Computed values

bulk MnCl2 in R-3m, etch reaction MnCl2(s) + 2 H(Me2amd)(g) → Mn(Me2amd)2(g) + 2 HCl(g) (Me2amd = N,N'-dimethylacetamidinate); rev-vdW-DF2//r2SCAN+rVV10 (remark: only r2SCAN+rVV10 has a lab check's verdict); overall reaction energy per removed atom: 2.91 eV
wurtzite GaN in P63mc, Mn on Ga's site next to Sc on Ga's site, charge +1, spin 3/2, about Cs symmetry, nucleus: Ga with 4 N at 1.92 to 1.97 Å, 3.24 Å from the atom with the most spin, mean of 2 alike; PBEsol on HSE06 geometries; ⁶⁹Ga quadrupole coupling constant: 15.7 MHz; site spin magnetisation (Voronoi-cell integration): 0.015 electrons
TiSi<sub>2</sub>O<sub>6</sub> (amorphous), one N2 molecule, guest stationary in the most stable position of one cell, its centre 3.12 Å from the nearest atom of the empty glass, nearest guest–host pair N–Ti at 2.60 Å; r2SCAN+rVV10 (remark: a learned potential made the glass; bonds of the glass change); net Bader charge on the molecule: -0.01 e; molecular bond length: 1.111 Å; maximum atomic displacement of the glass: 0.70 Å; strain energy stored in the glass: 0.04 eV
near-interface Si dangling bond with three Si back-bonds at Al<sub>2</sub>O<sub>3</sub>/Si(001), 0.5 Å into the Si from interface 2, the lower (001) face of Si against Al2O3, total charge 0, reaction: Si-H → H in one of that atom's back bonds; DFT-r2SCAN (remark: one path at one site in one model; the same calculation in HSE06 missed its lab check); forward barrier height: 1.60 eV; activation energy for the reverse reaction, E<sub>a</sub>,r: 0.27 eV; E<sub>FS</sub> − E<sub>IS</sub>: 1.34 eV
chlorine-passivated Ge(100)-2×1 surface with a single Cl on every dimer atom, surface Ge atom (bonded to 2 Ge, and to 2 O of the adsorbate; 3.6 Å below the adsorbate-free surface's top heavy atom) beside reacted RuO4 (inserted into a surface bond), coverage = 0.78/nm2; r2SCAN ΔSCF on r2SCAN+rVV10 geometries (remark: its lab check passed, but had no case like this; a 3p hole stands in for the 3d one; other products may be lower); binding energy E<sub>b</sub> of the germanium 3d5/2 level with respect to the vacuum level of the surface without adsorbates (calibrated to one measured line): 36.25 eV; Ge 3d5/2 relative binding energy (substrate line set to zero): 1.01 eV; initial-state term of ΔE<sub>B</sub>(Ge 3d5/2) relative to the substrate line: 0.62 eV; Ge 3d5/2 core-level shift from the substrate line (final-state part only): 0.39 eV
outward diffusion of H at the Ti(0001) surface, 1.9 H atoms/nm², from its most stable site 2.15 to 4.3 Å deep to that up to 2.15 Å deep; BEEF-vdW on rescaled rev-vdW-DF2 geometries (remark: the same calculation in rev-vdW-DF2 missed its lab check; magnetic, but relaxed without spin); overall barrier height excluding zero-point energy: 0.51 eV
2×1-reconstructed clean Ge(001), reaction SnH4(g) → SnH3* + H* (dissociative adsorption; SnH3 goes to the Sn atom and H to the Ge atom) at the two atoms of one dimer (bare Ge and bare Sn), in-plane supercell area 2.56 nm²; transition-state theory on r2SCAN+rVV10 (remark: this method missed its lab check on barriers; one fragment hasn't reached its own site); log10 of the rate coefficient in s⁻¹ for crossing the barrier out of the adsorbed state at 300 °C: 10.6; log10 of the rate coefficient in s⁻¹ for crossing the barrier out of the adsorbed state at 400 °C: 10.9; log10 of the rate coefficient in s⁻¹ for crossing the barrier out of the adsorbed state at 500 °C: 11.0
amorphous multicomponent oxide with In, Ga and Zn cations in a mole ratio of 3:1:1, random atom, defect-free; r2SCAN ΔSCF (remark: not checked against measurements; a learned potential made the glass); average In 3d chemical shift from the mean indium binding energy in the defect-free film (16 sites): 0.02 eV; ΔBE(In 3d) relative to the In mean in the defect-free film (min of 16 sites): -0.37 eV; In 3d core-level binding energy shift relative to the In average in the defect-free film (maximum over 16 sites): 0.43 eV; intersite spread in the chemical shift of the In 3d photoelectron binding energy (1σ, 16 sites): 0.25 eV; average In 3d chemical shift for indium bonded to 5 O (9 sites, relative to the mean indium binding energy in the defect-free film): 0.14 eV; average In 3d chemical shift for indium bonded to 6 O (7 sites, relative to the mean indium binding energy in the defect-free film): -0.12 eV
O vacancy near the interface of HfO<sub>2</sub> on SiO<sub>2</sub> on Si(001), 3.6 Å deep in a-HfO<sub>2</sub>, measured from interface 3, the 2nd SiO<sub>2</sub>/HfO<sub>2</sub> interface, 3-fold Hf-coordinated site; DFT-r2SCAN (remark: one site in one model; not converged with the cell's size; a lower structure may be missing; the same calculation in HSE06 missed its lab check); spacing of the (q/q−1) and (q+1/q) charge transition levels, U_eff = ε(q/q−1) − ε(q+1/q), at q = +1: 0.02 eV
InAlP2 (P-4m2) with Se on 1.56% of the P sites (3.4×10²⁰ cm⁻³), ordered alloy, periodic array of neutral dopants, at the undoped r2SCAN lattice, no spin-orbit coupling; TASK on r2SCAN geometries (remark: not checked against measurements); ratio of free-electron concentration to dopant concentration: 1
AlN (P63mc) with Se on 2.78% of the N sites (1.3×10²¹ cm⁻³), periodic array of neutral dopants, at the undoped r2SCAN lattice, site symmetry m, no spin-orbit coupling; HSE06 on r2SCAN geometries (remark: not checked against measurements); change in energy on doping of the lowest component of the split majority-spin conduction band edge: -1.616 eV; spectral weight of the lowest CBM-derived majority-spin level: 14 %; energy change from undoped to doped crystal for the second-lowest majority-spin sublevel of the conduction band minimum: 0.059 eV; w<sub>2</sub> of the split conduction band minimum (majority spin): 74 %
the reaction cyclo[CH(O)CHCHCHCHCH]* + O* → cyclo[CCHCHCH(O)CHCH]* + OH* on Ir(100); harmonic transition-state theory on optB88-vdW//rev-vdW-DF2 (remark: the same calculation in rev-vdW-DF2 missed its lab check on barriers; the barrier may be too low, as DFT didn't follow the whole path); log10 of the backward rate constant in site⁻¹ s⁻¹ at 300 °C and unit coverages: 3.1
breakdown of CHCCCHCO already adsorbed on rhodium (100) into CHCCCH* and CO*; rev-vdW-DF2; breaking C–C bond length in the transition state: 1.71 Å; magnitude of the TS imaginary frequency with the slab atoms held fixed: 389 cm^-1; total net Bader charge of the adsorbed species in the TS geometry: -0.60 e; zero-point energy contribution to the forward activation barrier: -0.05 eV
amorphous multicomponent oxide with In, Ga and Zn cations in a mole ratio of 4:1:1, O atom (neighbours Ga at 1.82 Å (which has 4 O), In at 2.10 Å (4 O), In at 2.14 Å (5 O); 2.39 Å from the defect) at an O vacancy (charge 0; the missing O was bonded to 2 In and 1 Ga; nearest metals Ga at 1.6 Å, In at 1.8 Å, In at 2.5 Å, In at 3.3 Å and In at 3.5 Å); LAK ΔSCF on r2SCAN geometries (remark: not checked against measurements; a learned potential made the glass); E<sub>B</sub>(O 1s) − ⟨E<sub>B</sub>(O 1s, defect-free film)⟩: 0.34 eV
beta-Si<sub>3</sub>N<sub>4</sub>, rhodium replacing silicon (Rh<sub>Si</sub>), charge 0, spin 1/2, about Cs symmetry, nucleus: Si with 4 N at 1.71 to 1.75 Å, 2.96 Å from the atom with the most spin, mean of 2 alike; DFT-HSE06 (remark: the isotropic part lacks core polarization); ²⁹Si principal hyperfine coupling constant (smallest in magnitude): -6.49 MHz; intermediate-magnitude principal value of the ²⁹Si hyperfine tensor: -6.71 MHz; ²⁹Si principal hyperfine coupling constant of largest magnitude: -9.31 MHz
H_i in a-In-Mg-Zn-O (In:Mg:Zn = 3:1:2); DD-PBE0 (remark: a learned potential made the glass; not checked against measurements; some of its traps are shallow in r2SCAN, and may ionise in a larger cell); standard deviation of the (+1/-1) charge transition level over sites: 0.28 eV; σ[ε(+1/-1)] over sites, any downhill hops included for each charge state: 0.29 eV
Mo(110)/m-HfO<sub>2</sub>(010)/Mo(110) MIM structure with 5.6 added oxygen atoms per nm², interstitial H (3.3 Å into the electrode from the electrode's outer plane; nearest its centre are H at 0.0 Å, Mo at 1.8 Å and Mo at 1.8 Å) in a stack; PBEsol on r2SCAN geometries (remark: atoms' shifts narrowly missed their lab check; one small model of the interface); defect-induced initial-state Mo 3d binding-energy shift averaged over 3 atoms 3.5 Å from the defect center: 0.02 eV; defect-induced initial-state Mo 3d CLS of a single atom at 3.6 Å from the centre of the defect: 0.02 eV; defect-induced initial-state Mo 3d binding-energy shift averaged over 3 atoms 3.7 Å from the defect center: 0.02 eV; defect-induced initial-state Mo 3d CLS of a single atom at 3.8 Å from the centre of the defect: 0.00 eV
[V(NO<sub>3</sub>)(H<sub>2</sub>O)<sub>5</sub>]²⁺(aq), capped trigonal prismatic, triplet, ligand bound by 2 O; ligand, in any protonation state: nitrate; ωB97M-V/SMD//B3LYP-D4 with 12 explicit outer waters; summed IAO partial charge of the outer waters: 0.71 e
hexagonal GeO<sub>2</sub>, vacancy-mediated carbon diffusion on the oxygen sublattice, path: the lowest for long-range travel along one line, charge -2; DFT-HSE06 (remark: a rival form or path lies close; not checked against measurements); pressure derivative of the migration barrier, dE_m/dP: 9.2 Å^3; rate of change of the diffusion barrier with equibiaxial tensile strain in the (001) plane: -67 meV/%; min. dE_m/dε over orientations (uniaxial stress ∥ [100], tensile ε > 0): -109 meV/%; maximum strain derivative of the migration barrier over orientations, uniaxial stress along [100] (tensile strain positive): 39 meV/%
a-InGaO (In:Ga = 3:1), O atom (of a hydroxyl; neighbours In at 2.24 Å (which has 6 O), In at 2.40 Å (6 O), In at 2.47 Å (6 O); H at 0.977 Å; 0.98 Å from the defect) at interstitial H (charge +1; as a hydroxyl; nearest metals In at 2.4 Å, In at 2.6 Å, In at 2.6 Å, In at 2.8 Å and In at 2.9 Å); LAK ΔSCF on r2SCAN geometries (remark: a learned potential made the glass; without the cell's charged background, about 0.2 eV higher per unit of positive charge); E<sub>B</sub>(O 1s) − ⟨E<sub>B</sub>(O 1s, defect-free film)⟩: 1.47 eV
α-cristobalite SiO2(101) with 4.9 single silanols per nm², band of the Hf-O stretch of OH bonded to Hf (mixed with the Hf-O stretch of O bonded to Hf and Si; the lower in wavenumber of 2 such; one mode per cell) at the reacting site after the step Hf-O-H* + SiH(NMe2)3 → Hf-O-SiH(NMe2)2* + HNMe2 (earlier: HfCl4 binds at O-H and loses Cl as HCl, then H2O replaces the grafted group's Cl with OH, releasing HCl (three times)), 1.6 nm² cell; r2SCAN+rVV10 (remark: not checked against measurements; the product may have lower forms; less sure, as it couples to atoms that were held); IR intensity per cell from the dynamic dipole normal to the surface: 12 km/mol
a-InGaO (In:Ga = 2:1), Ga atom (bonded to 5 O; 3.95 Å from the defect) at interstitial H (charge -1; as H on metal; nearest metals In at 1.8 Å, In at 2.0 Å, In at 3.0 Å, In at 3.4 Å and Ga at 3.5 Å); HSE06 on r2SCAN geometries (remark: such values missed their lab check; a learned potential made the glass; usually not the lowest form at this charge; includes a lasting rearrangement of the glass); ⁷¹Ga C_Q: -7.9 MHz
h-BN, aluminum–aluminum complex (Al<sub>B</sub>–Al<sub>B</sub>), at the measured lattice, charge +1, spin 1/2, about C2 symmetry, nucleus: B with 3 N at 1.43 to 1.45 Å, 3.7 Å from the atom with the most spin, mean of 2 alike; DFT-HSE06 (remark: in a test radical the isotropic part was over 25% off the all-electron value); boron-11 hyperfine tensor eigenvalue closest to zero: -0.21 MHz; principal ¹¹B hyperfine coupling constant with the second-largest absolute value: 0.27 MHz; boron-11 HFC principal value (largest in magnitude): 2.13 MHz; core-polarization correction to the ¹¹B Fermi-contact hyperfine coupling: -0.01 MHz
wurtzite AlN in P63mc, Ga on Al's site next to Y on Al's site, charge +1, spin 1/2, about C1 symmetry, nucleus: N with 4 Al at 1.85 to 1.91 Å, 2.79 Å from the atom with the most spin; DFT-HSE06; spin-up minus spin-down p occupation in the atom's PAW sphere: 0.050 electrons
amorphous HfO<sub>2</sub> with 6.7 OH groups/nm², Zn atom (in C2H5Zn; bonded to C, and to 2 O of the surface) of the adsorbed product of the step O-H* + ZnEt2 → O-ZnEt* + C2H6, coverage = 0.84/nm2; r2SCAN on r2SCAN+rVV10 geometries (remark: one small patch, and a learned potential made the glass; the product may have lower forms); Bader atomic charge q(Zn) in the electronic ground state: 1.02 e; Bader charge on Zn in the core-hole state, including the charge of the hole: 1.60 e; gain in QTAIM electron population of the adsorbate due to the core hole (exaggerates the charge transfer): 0.24
bare monoclinic WO3(001), etch step *W + *OH + HCl(g) → *W-Cl + H2O(g) (HCl turning OH into H2O; once the site has reacted with 1 HCl), 1.08 nm² cell; RPBE//r2SCAN+rVV10 (remark: not checked against measurements; other bonds change too); ΔE (separated reactants → separated products, best site): 0.34 eV
H in place of one Al atom 5.8 Å below the Al-terminated RuAl(100) surface, H sits at the side of the vacancy, whose formation is included; r2SCAN+rVV10 on rescaled rev-vdW-DF2 geometries (remark: the same calculation in rev-vdW-DF2 missed its lab check on pure metals); substitutional formation energy of H on the Al site relative to ½ H<sub>2</sub>(g) and bulk Al: 4.25 eV
a-InZnO (In:Zn = 1:2), O atom (bonded to 2 In and 2 Zn; 3.10 Å from the defect) at an O vacancy (charge 0; the missing O was bonded to 2 In and 2 Zn; nearest metals In at 1.7 Å, Zn at 2.1 Å, Zn at 2.4 Å, In at 2.6 Å and Zn at 3.2 Å); DFT-r2SCAN (remark: not checked against measurements; a learned potential made the glass; it may ionize in a larger cell; with the core hole its sign may differ); initial-state O 1s core-level shift (CLS) from the mean O binding energy in the defect-free film: -0.18 eV; initial-state O 1s core-level binding energy shift relative to the same atom in the defect-free structure: -0.16 eV
amorphous Ga2O3, O atom (bonded to 3 Ga; 3.05 Å from the defect) at an O vacancy with one H 3.0 Å away (charge -1; as H on metal; the missing O was bonded to 3 Ga; the metals nearest to the vacant site are Ga at 1.0 Å, Ga at 1.8 Å, Ga at 2.5 Å, Ga at 3.0 Å and Ga at 3.2 Å); LAK on r2SCAN geometries (remark: such values missed their lab check; a learned potential made the glass; metals trap two of the electrons; includes a lasting rearrangement of the glass); C_Q(¹⁷O): 5.62 MHz
4H-SiC in P6<sub>3</sub>mc, hexagonal, vacancy–phosphorus complex (Vac<sub>Si</sub>–P<sub>Si</sub>), hk configuration on the Si sublattice, M = 3 μB (q = 0) and 2 μB (q = -1), metastable geometry in the -1 charge state; DFT-r2SCAN (remark: the spin is unsure; such energies were too low in their lab check); classical (Franck-Condon) emission energy for radiative electron capture at charge 0: 0.91 eV; vertical photoionization energy for electron emission from charge state -1: 1.43 eV; vertical emission energy for radiative hole capture at charge state -1: 1.18 eV; vertical excitation energy from the VBM to the defect level, initial charge state 0: 1.70 eV
amorphous multicomponent oxide with In, Ga and Zn cations in a mole ratio of 2:3:1, Ga atom (bonded to 4 O at 1.77 to 1.92 Å), non-defective cell, melt-quench realization 7; r2SCAN with semicore states (remark: such values missed their lab check; a learned potential made the glass); ⁷¹Ga C_Q: -28.6 MHz
an O vacancy near the interface of amorphous Y2O3 on amorphous SiO2, 1.7 Å into the amorphous Y2O3 from interface 1, at a site bonded to 4 Y; DFT-HSE06 (remark: one site in one model; a metastable level; the glass itself may hold the carrier; not converged with the cell's size; a lower structure may be missing; this method missed its lab check; includes rebonding); charge transition level above the a-Y<sub>2</sub>O<sub>3</sub> VBM for +1 → +2, at the fixed geometry of the initial charge state: 1.86 eV; Franck-Condon relaxation energy in charge state +2 after the vertical transition from +1: 2.62 eV; ΔQ between the relaxed geometries of charge states +2 and +1: 21.4 amu^½ Å